[PET-OMat-S (machine-learned potential)] CaSn2 (R-3m, #166): energy of formation = -0.45 eV per atom
[PET-OMat-S (machine-learned potential)] Y3RhNi (P21/m, #11): volume = 23.1 Å³ per atom